DFT results

We ran PBEsol on the band of the Hf-O stretch of OH bonded to Hf (mixed with the motion of the slab's own bonds; the highest in wavenumber of 3 such; one mode per cell) at the reacting site before the step Hf-O-H* + ZnEt2 → Hf-O-ZnEt* + C2H6 (earlier: HfCl4 binds at O-H and loses Cl as HCl, then H2O replaces the grafted group's Cl with OH, releasing HCl (three times)) on Q³ α-cristobalite SiO2(101) surface (4.9 SiOH nm⁻²) (A_cell = 1.6 nm²) (remark: such values missed their lab check in r2SCAN+rVV10; less sure, as it couples to atoms that were held) and found that its harmonic frequency is 699 1/cm.